Simulation summary

[GGA-PBEsol] hcp Ru (P6₃/mmc), Mo_{Ru} (remark: this method missed its lab check): V_rel = 1.8 Å3, slope of the defect formation energy versus biaxial strain in the (001) plane (tensile positive) = -51 meV/%, slope of defect formation energy vs. axial tensile strain, uniaxial stress in the [100] direction = -19 meV/%
[transition-state theory on ωB97M-V//r2SCAN+rVV10] α-cristobalite SiO₂(101) with 4.9 Q3 silanols per nm², etch step (*O)2Si(OH)2 + H3PO4(g) → (*O)Si(OH)2(OPO(OH)2) + *OH (H3PO4 breaking the Si-O back bond; once the site has reacted with 1 H2O), 1.63 nm² cell (remark: r2SCAN+rVV10 missed its lab check on barriers; a higher saddle may lie on the way; the saddle may be that of another motion): base-10 logarithm of the forward rate per unoccupied site in s⁻¹, from the gas at 1 Torr, 600 °C = -0.6, base-10 logarithm of the forward rate constant in s⁻¹ at 25 °C, with the adsorbed state as the initial state = -9.4, base-10 logarithm of the forward rate constant in s⁻¹ at 250 °C, with the adsorbed state as the initial state = -0.3, base-10 logarithm of the forward rate constant in s⁻¹ at 600 °C, with the adsorbed state as the initial state = 4.5
[ωB97M-V//PBE0-D3(BJ)] gas-phase reaction SrMe2 → SrMe + Me (remark: not checked against measurements): enthalpy of bond dissociation at 298 K = 202.7 kJ mol⁻¹, Gibbs free energy of reaction at 298 K and 1 bar = 170 kJ mol⁻¹, Gibbs free energy of reaction at 500 K and 1 bar = 145 kJ mol⁻¹, Gibbs free energy of reaction at 700 K and 1 bar = 120 kJ mol⁻¹
[transition-state theory on r2SCAN-D4//PBE0-D3(BJ) with Lindemann falloff] gas-phase reaction AlH2(Me-amd) → AlH2(CH3) + CH3NCNCH3, Me-amd: N,N'-dimethylacetamidinate (remark: the same calculation in ωB97M-V missed its lab check on main-group rates; the saddle lies below the separated products; a bond opens before this saddle, over an unknown barrier): log10 of an upper bound on the rate constant in s⁻¹ at 300 °C, in 100 Pa of N₂ = -7.8
[HSE06-D3//r2SCAN+rVV10] atomic O adsorbed on GaN(10-10), with one NH2 on each top Ga and one H on each top N, coverage 1.01 per nm² (remark: not checked against measurements; at best metastable, as a reacted form is lower in r2SCAN+rVV10): energy of adsorption, negative when adsorption is favorable = -2.74 eV, binding energy relative to ½ O₂ (negative = more stable than ½ O₂) = -0.03 eV
[r2SCAN+rVV10] HfCl₄ on AlN(0001) carrying F at a 3:4 ratio to the top Al atoms, coverage 1.00 per nm², intact (remark: the slab has an unscreened polarization field; a bond of the surface opens): total Bader charge summed over the adsorbate atoms, net of nuclear charge = 0.01 e, adsorption-induced vacuum level shift = 0.68 eV
[ωB97M-V//ωB97X-D3(BJ)] the gas-phase dissociation MoO2(OiPr) → MoO(OiPr) + O (remark: not checked against measurements): bond dissociation energy at 0 K = 6.21 eV
[r2SCAN-D4//ωB97X-D3(BJ)] gas-phase dissociative ionization e⁻ + NiCl2(NCMe) → NiCl(NCMe)⁺ + Cl + 2 e⁻, NCMe: acetonitrile (remark: not checked against measurements): thermodynamic threshold (T = 0 K) = 10.71 eV
[r2SCAN with HSE06 band edges] ferroelectric LiTaO₃, Arᵢ, in the growth that favours it most, with chemical potentials relative to the elements of 0 eV for Ar (remark: a lower state may be missing; not checked against measurements): E_form at the VBM (q = +1) = 3.28 eV
[r2SCAN+rVV10 on r2SCAN geometries] interstitially incorporated Pb in amorphous InGaZnO₄, charge +3, Fermi level at mid-gap, mean over cells' lowest sites (remark: not checked against measurements; a learned potential made the glass): dissolution energy relative to bulk Pb = -1.22 eV, solution energy relative to a free lead atom = -4.32 eV
[r²SCAN] amorphous phase of In-Ga-Zn-O with 10:1:1 cation stoichiometry, Ga atom (bonded to 4 O at 1.83 to 1.88 Å), defect-free, quenched sample 4 (remark: such values missed their lab check; a learned potential made the glass): ⁷¹Ga quadrupolar coupling constant C_Q = -9.6 MHz, EFG tensor asymmetry = 0.54
[r2SCAN+rVV10] TiN(111) + 1 ML O (next-layer N sites) + 1/3 ML H (on O), reaction O-H* + MoF6 → O-MoF5* + HF, 0.93 nm² cell (remark: this method missed its lab check on barriers; includes a rearrangement of the surface): energy barrier with respect to the adsorbed state = 1.15 eV
[CCSD(T)//ωB97X-D3(BJ)] gas-phase EI fragmentation pathway MnH(CO)₃ + e⁻ → [MnH(CO)₂]⁺ + CO + 2e⁻ (remark: not checked against measurements; a large triples correction; a ground state's spin is unsure; spin-contaminated): thermodynamic threshold (T = 0 K) = 7.50 eV
[r²SCAN] interstitially incorporated Pd in amorphous Ta₄N₅, relaxed from the largest voids, mean over sites (remark: a learned potential made the glass): Bader charge of Pd at the transition state of the easiest hop = -0.21 e, VB(Pd) at the TS of the lowest-Ea hop = 17.8 Å3, Pd magnetic moment at the saddle point of the easiest hop = 0.0 μ_B, distance from Pd to its nearest atom at the easiest hop's saddle = 2.17 Å
[r2SCAN with HSE06 band edges + a hydrogenic model with r2SCAN's band mass] zinc-blende BP, Cuᵢ (remark: a lower state may be missing; less sure for a partly filled d or f shell): (0/1+) charge transition level above the VBM = 1.91 eV, donor ionization energy (0/1+) = 0.06 eV
[HSE06] substitutional P at one Se site next to a vacant Se site in the same Se plane of freestanding single-layer 2H-WSe₂ (remark: a lower bound, as the guest's own compounds aren't counted; not checked against measurements): formation energy of the defect in its neutral state, W-rich, with P from black P = 2.44 eV, formation energy of the defect in its neutral state, Se-rich, with P from black P = 4.38 eV
[ωB97X-D3(BJ)] gaseous Mo(iPrCp)2⁻, doublet, anion of: bis(isopropylcyclopentadienyl)molybdenum: E_ZPE = 9.103 eV
[r2SCAN+rVV10] hydroxylated α-Al₂O₃(0001) (15.3 bridging OH per nm²) with adsorbed SH, coverage 0.73 per nm², intact: total Bader charge summed over the adsorbate atoms, net of nuclear charge = -0.13 e, adsorption-induced vacuum level shift = 0.39 eV, unsigned net spin moment of the adsorbate by Hirshfeld population analysis = 0.78 μ_B
[HISS] an interstitial O2 molecule in amorphous In-Ga-Zn oxide (In:Ga:Zn = 1:1:4), at a site beside a void where it rests at charge 0 as a triplet O2 molecule, with O bonded to Zn at 2.48 Å, and O bonded to no metal, Fermi level at the conduction band minimum, against O2 gas (remark: a learned potential made the glass; not checked against measurements, and a related check on crystals missed; without dispersion; one site in one model): formation energy in charge state 0 = 0.99 eV, formation energy in charge state -1 = -0.11 eV, formation energy in charge state -2 = -1.15 eV
[B3LYP-D4/C-PCM] F⁻-mediated splitting of Si(OH)₃-OSi(OH)₃ (SiO₂ model cluster) at its Si–O bond under aqueous conditions, 4 further explicit waters, etchant at 1 mol/L, associative path (remark: this method missed its lab check): Gibbs free energy at 25 °C of the upper point relative to the lower point (points taken from the ωB97M-V barrier) = 75.9 kJ mol⁻¹
[CCSD(T)//ωB97X-D3(BJ)] gas-phase dissociative electron attachment e⁻ + (CH2SiCl2)2 → C2H3Cl4Si2⁻ (SMILES Cl[Si]1(Cl)[CH][Si](Cl)(Cl)C1) + H, parent molecule: 1,1,3,3-tetrachloro-1,3-disilacyclobutane (remark: not checked against measurements): thermodynamic threshold (T = 0 K) = 0.92 eV
[r2SCAN ΔSCF on r2SCAN+rVV10 geometries] clean Si(100)-p(2×2) with buckled dimers, surface Si atom (bonded to 3 Si, and to N of the adsorbate; 0.2 Å below the adsorbate-free surface's top heavy atom) beside reacted SiH3(NEt2) (split into SiH3 (on Si) and C4H10N (on Si)), coverage 0.85 per nm² (remark: its lab check passed, but had no case like this; other products may be lower): BE(Si 2p3/2) relative to E_vac of the surface prior to adsorption (single-line experimental calibration) = 104.85 eV, Si 2p3/2 relative binding energy (substrate line set to zero) = 0.61 eV, Si 2p3/2 BE shift from the substrate line (initial-state part only) = 0.33 eV, core-hole screening contribution to the Si 2p3/2 BE shift relative to the substrate signal = 0.28 eV
[PBE0-D3(BJ)/SMD//B3LYP-D4] the aqueous reaction H2SO4 + Si(OH)4 → H2O + Si(OH)3(OS(O)2(OH)), undissociated molecules at 1 mol/L in pure water, no explicit solvent (remark: checked against only a few measurements): Gibbs free energy of reaction at 25 °C = 14.3 kJ mol⁻¹
[r2SCAN+rVV10//rev-vdW-DF2] solid Mn(CO)5Cl, molecular crystal, space group Pnma, 4 formula units per primitive cell (remark: the same calculation in rev-vdW-DF2 missed its lab check on differences between like compounds; melting and decomposition are ignored): log₁₀[p_vap(-25 °C)/Pa] = -3.5, log₁₀[p_vap(25 °C)/Pa] = -0.3, log₁₀[p_vap(75 °C)/Pa] = 2.0, temperature at which the vapour pressure of the solid reaches 1 Torr = 352 K
[HSE06 on r2SCAN geometries] a-InGaZnO₄ cooled at a rate of 3 × 10¹² K/s, Zn atom (bonded to 4 O; to 5 O without the defect; 2.52 Å from the defect) at an O vacancy (charge 0; the missing O was bonded to 1 In, 1 Ga and 2 Zn; nearest metals Ga at 1.6 Å, Zn at 1.9 Å, Zn at 2.5 Å, In at 2.5 Å and Ga at 3.5 Å) (remark: such values missed their lab check; a learned potential made the glass): electric quadrupole interaction constant C_Q(⁶⁷Zn) = -31.9 MHz
[LDA on r2SCAN+rVV10 geometries] unsupported (101) slab of rutile TiO₂ (space group P42/mnm) containing 2 cation layers, bare (remark: not checked against measurements): surface energy per unit area (mean of both faces) = 1.23 J m-2, absolute vacuum-level difference between the two surfaces = 0.00 eV
[CCSD(T)//PBE0-D3(BJ)] gas-phase reaction Al(C2H5)2Br → Al(C2H5)Br + C2H5 (remark: not checked against measurements): ΔH_298K of reaction = 320.2 kJ mol⁻¹
[r2SCAN+rVV10] isolated slab with 8 metal-atom layers built from bulk P21/c Hf₀.₅Zr₀.₅O₂ in the (1̄01) orientation, Hf and Zr in alternate planes, with 1 NH3 taken up on each face per 35 Å² cell (remark: not checked against measurements; sensitive to the arrangement of H; the k-mesh can miss a band edge): mean IE of the two faces = 4.41 eV
[r2SCAN+rVV10] Si₀.₅Ge₀.₅(100)-(2×1) with the dangling bond of each dimer atom saturated by one H, butanethiol adsorbed, 1.22 nm² cell (remark: one random arrangement of the alloy): d_min(S_molecule–Ge_surface) = 3.76 Å
[RPBE ΔSCF on r2SCAN+rVV10 geometries] half-monolayer (2×1) phase of O in triply coordinated sites on Mo(110), surface Mo atom (bonded to O and 10 Mo, and to C of the adsorbate; 1.1 Å below the adsorbate-free surface's top heavy atom; one of 2 alike) beside reacted AlMe3 (split into C2H6Al (on O) and CH3 (on Mo)), coverage 0.89 per nm² (remark: its lab check passed, but had no case like this; other products may be lower): binding energy of the Mo 3d5/2 photoemission line (zero at the Fermi level, calibrated using one measured line) = 228.12 eV, Mo 3d5/2 relative binding energy (substrate line set to zero) = 0.22 eV
[HSE06-D3//r2SCAN+rVV10] SiMe3Cl adsorbed on bare β-Ga2O3(010), coverage 0.73 per nm², intact (remark: not checked against measurements; the surface is metastable, as it has a lower form; at best metastable, as a reacted form is lower in r2SCAN+rVV10): energy of adsorption, negative when adsorption is favorable = -1.19 eV
[r²SCAN] Cl on the Ru site at the coincidence interface between RuAl(110) and N-terminated TiN(111), one solute atom per 1.64 nm², matched at 13:21 surface cells, rotated by 11.3°, TiN strained by 1.7% and -1.2% (remark: not checked against measurements; an idealized interface, with no sites tried inside the TiN; the host has moments that may be an artifact): free-surface segregation energy (substitutional, bulk RuAl reference, solute on the RuAl fracture face, negative = binding) = -4.68 eV